DFT results

formula	space group	case	method	remark	result
amorphous SiC:H dielectric whose H atomic fraction is 42% (represented by Si40C44H60)	-	reaction Si-H + HF → Si-F + H2 of one molecule with one Si-H bond, at one 1.51 Å bond picked as typical, with the attacked Si bonded to 1 H and 3 C, and the leaving H to 1 Si, at the transition state	r2SCAN+rVV10	the glass is a bond-switching model	imaginary frequency (rest of the glass fixed) 591 cm^-1; distance between the attacked Si and the leaving H 1.82 angstrom; separation between the Si under attack and the incoming molecule's F 2.31 angstrom; F(molecule)–H(transferred) distance 1.21 angstrom; distance between the leaving H and the transferred H 0.93 angstrom
a free-standing (101) film of 8 cation layers cut from polar orthorhombic (Pca21) ZrO2	-	polar axis c, with 1 × (O²⁻ added on the positive face and O²⁻ taken off on the negative face) per 37 Å² cell	r2SCAN on r2SCAN+rVV10 geometries	not checked against measurements	parent bulk phase energy with the monoclinic (P21/c) bulk set to zero 50.0 meV per cation; vacuum level difference between the polar faces (positive minus negative) 1.22 eV
gaseous [BCl2(OH)]2	-	-	PBE0-D3(BJ)	-	d_min(B-Cl), central atom to ligand 1.747 angstrom; maximum centre–ligand B–Cl bond distance 1.781 angstrom; d_min(B-O), central atom to ligand 1.328 angstrom; maximum centre–ligand B–O bond distance 1.349 angstrom; IAO partial charge of the central B atom 0.37 e; Bader partial charge on the B centre 2.19 e
4H-SiC (P63mc) with Sn on 1.56% of the C sites (7.6×10²⁰ cm⁻³)	-	periodic array of neutral dopants, site beside 4 Si (hexagonal), at the undoped r2SCAN lattice, site symmetry 3m, no spin-orbit coupling	HSE06 on r2SCAN geometries	not checked against measurements; another form is close in energy, and other methods may prefer it	theoretical center of gravity of the in-gap impurity band relative to the valence-band maximum 0.83 eV; theoretical offset from the valence band maximum to the bottom of the in-gap dopant band 0.62 eV; theoretical upper edge of the in-gap impurity band relative to the VBM 1.15 eV; filling fraction of the dopant-induced band in the gap 100 %; projection of the in-gap impurity band onto the Sn atom 33 %; total projected weight of the in-gap impurity states on Sn's neighbors 20 %
(2×1) Si(100) with H on every dimer atom, one each	-	etch step Br2(g) → Br (on its neighbour Si) + Br (on the site's own Si), with the surface's Si-Si parted (the first reaction of Br2 near the Si-Si back bond of (*Si)2(*SiH)SiH), 1.18 nm^2 surface supercell	RPBE//r2SCAN+rVV10	r2SCAN+rVV10 missed its lab check on barriers; another bond may react more easily	ΔE‡ relative to the adsorbed state 0.42 eV; transition-state energy vs. reactants at infinite separation 0.50 eV; reverse barrier 2.22 eV; overall activation energy, taken as the largest climb from any state to a later one 0.50 eV
amorphous In-Ga mixed oxide with a molar In-to-Ga ratio of 1:2	-	Ga atom (bonded to 4 O; 3.34 Å from the defect) at interstitial H (charge +1; as a hydroxyl; nearest metals Ga at 2.5 Å, Ga at 2.5 Å, Ga at 2.7 Å, Ga at 3.3 Å and Ga at 3.5 Å)	r2SCAN	not checked against measurements; a learned potential made the glass; without the cell's charged background, about 0.2 eV higher per unit of positive charge; with the core hole its sign may differ	Ga 1s binding energy shift in the initial-state approximation, relative to the Ga mean in the pristine film 0.40 eV; ΔEB(Ga 1s, initial state) with respect to the same site in the defect-free cell 0.03 eV
Pt2Mo-type VNi2	Immm	r2SCAN structure, axes a < b < c	HSE06	-	⟨vF⟩ 5.46 ×10⁵ m/s
non-crystalline In–Ga–Zn oxide with [In]:[Ga]:[Zn] = 2:1:1	-	O atom (neighbours Zn at 1.93 Å (which has 4 O), In at 2.09 Å (4 O), In at 2.29 Å (5 O), Zn at 2.42 Å (5 O); 2.71 Å from the defect) at an O vacancy (charge +2; the missing O was bonded to 2 In and 1 Ga; nearest metals In at 2.2 Å, Ga at 2.7 Å, Zn at 2.7 Å, In at 2.7 Å and Zn at 3.0 Å)	HSE06 on r2SCAN geometries	such values missed their lab check; a learned potential made the glass	C_Q (e²qQ/h) of ¹⁷O -5.69 MHz; quadrupole asymmetry parameter η 0.73
non-crystalline In–Ga–Zn oxide with [In]:[Ga]:[Zn] = 4:1:1	-	O atom (bonded to 3 In; 3.92 Å from the defect) at interstitial H (charge +1; as a hydroxyl; nearest metals Ga at 2.5 Å, In at 2.5 Å, In at 2.5 Å, Zn at 2.7 Å and In at 3.3 Å)	r2SCAN	such values missed their lab check; a learned potential made the glass	C_Q (e²qQ/h) of ¹⁷O 5.17 MHz; quadrupole asymmetry parameter η 0.54
decomposition of the NbF adsorbate to Nb and F adatoms on silicon-terminated NbSi2(10-12)	-	-	harmonic transition-state theory on rev-vdW-DF2	this method missed its lab check on barriers; the saddle has no imaginary mode on a rigid slab; an earlier saddle may be higher	log10(kf/s⁻¹) at 200 °C 3.1; log10(kf/s⁻¹) at 300 °C 4.8; log10(kf/s⁻¹) at 400 °C 6.0
clean α-Al2O3(0001)	-	surface Al atom (bonded to 5 O; 0.7 Å below the adsorbate-free surface's top heavy atom) beside reacted SiF2 (split into Si (on O) and 2 × F (on Al)), adsorption density 0.73 nm⁻²	HSE06 ΔSCF on r2SCAN+rVV10 geometries	its lab check passed, but had no case like this; other products may be lower	aluminum 2p3/2 core-electron binding energy shift (ΔCEBE) from the same level in the substrate 0.10 eV
elemental rhodium (Rh)	Fm-3m	Ta solute atom at an Rh lattice site, coherent TB on (111),	r2SCAN	not checked against measurements	E_seg at the site nearest the fault plane, negative for binding -0.043 eV; segregation energy at the lowest-energy site near the fault (negative = bound) -0.127 eV
interstitial La atom in organosilicate glass (SiCOH) with CH3:Si = 1:1	-	net charge +1, mean of per-cell minimum-energy sites	r2SCAN	the glass is a bond-switching model	electrons lost by La according to Bader charge analysis 2.11 e; total magnetic moment 0 μ_B
gaseous AlPhCl2	-	name: dichloro(phenyl)aluminium	B2GP-PLYP-D3(BJ)//ωB97X-D3(BJ)	not checked against measurements	vertical ionization potential 9.52 eV; adiabatic ionization energy (AIE) 9.21 eV; adiabatic electron affinity Eea 0.92 eV; first VDE of the corresponding monoanion 2.03 eV
bare TiN(100)	-	reaction Ru(dmbd)(CO)3 → Ru(dmbd)(CO)2* + CO* (Ru(dmbd)(CO)3 = tricarbonyl(2,3-dimethylbutadiene)ruthenium) at a full inhibitor layer of butanal (bound by butanal → C4H7O* + ½ H2; 5.6 per nm²), 1.78 nm² cell	r2SCAN+rVV10	not checked against measurements; the inhibitors move aside, over an unknown barrier	final-state energy with products adsorbed, relative to reactants at infinite separation 1.89 eV
the aqueous reaction NH3 + Zn(OH)(OZn(OH)(H2O)2)(H2O)2 → Zn(OH)(NH2)(H2O)2 + Zn(OH)2(H2O)2	-	undissociated molecules at 1 mol/L in pure water, no explicit solvent	ωB97M-V/SMD//B3LYP-D4	checked against only a few measurements	reaction Gibbs energy ΔrG at 25 °C 22.0 kJ mol⁻¹; ΔE_elec of reaction 51.1 kJ mol⁻¹
CH2CH(a) → C2H2(a) + H(a) on the Ni(111) facet	-	-	optB88-vdW//rev-vdW-DF2	the same calculation in rev-vdW-DF2 missed its lab check	forward activation barrier from the adsorbed reactant 0.34 eV
bixbyite diindium trioxide	-	H-on-O substitution, net charge +1 e	PBEsol	rough, as an atom is too loosely held to be harmonic	on-site IFC of H (softest axis) 1.2 eV/Å²; on-site IFC of H (intermediate axis) 1.9 eV/Å²; on-site spring constant k_max of hydrogen in the direction of greatest stiffness 3.9 eV/Å²
an O vacancy near the interface of amorphous SiO2 on amorphous InGaZnO4	-	1.3 Å into the amorphous InGaZnO4 from interface 1, at a site bonded to 1 Ga + 2 In	r2SCAN	one site in one model; a metastable level in HSE06; the glass itself may hold the carrier; not converged with the cell's size; the same calculation in HSE06 missed its lab check	ε(+1/0) − E_VBM, a-InGaZnO4 1.20 eV
the Al adatom on Al-terminated CsCl-type OsAl(100)	-	ideal cut, lowest-energy termination	r2SCAN + transition-state theory with r2SCAN vibrations	this method missed its lab check on pure metals' adatoms; uses lower magnetic states in which it wasn't relaxed	base-10 logarithm of the defect diffusion coefficient (cm²/s) at 300 °C -7.3; lg(δD) for surface mass transport, δD in cm³/s, T = 100 °C, stoichiometric crystal -36.6; lg(δD) for surface mass transport, δD in cm³/s, T = 300 °C, stoichiometric crystal -26.9; lg(δD) for surface mass transport, δD in cm³/s, T = 400 °C, stoichiometric crystal -24.2
the reaction N(CH3)3* → CH3N(CH2)CH3* + H* on Al/Co-terminated CoAl(110)	-	-	optB88-vdW//rev-vdW-DF2	the same calculation in rev-vdW-DF2 missed its lab check	forward activation barrier from the adsorbed reactant 0.69 eV; TS energy vs. gas-phase reactant -0.33 eV
gaseous AlH2(vinyl)	-	name: dihydrido(vinyl)aluminium	ωB97X-D3(BJ)	-	zero-point energy 1.507 eV; smallest harmonic wavenumber 158 cm^-1; max. harmonic vib. freq. 3197 cm^-1
the gas-phase reaction SeMe2 → SeMe + Me	-	-	a collision-limit estimate on r2SCAN-D4//PBE0-D3(BJ)	not checked against measurements	log₁₀ of the upper-bound high-pressure-limit rate coefficient in s⁻¹ at 200 °C -8.8; log₁₀ of the upper-bound high-pressure-limit rate coefficient in s⁻¹ at 300 °C -4.2; log₁₀ of the upper-bound high-pressure-limit rate coefficient in s⁻¹ at 400 °C -0.9
an extra Mn atom in amorphous SiO2	-	mean over cells' lowest sites	DD-PBE0 on r2SCAN geometries	not checked against measurements; a learned potential made the glass	triple donor level (+3/+2) above Ev 0.29 eV; double donor level (+2/+1) above Ev 5.90 eV; donor level (+1/0) above Ev 6.62 eV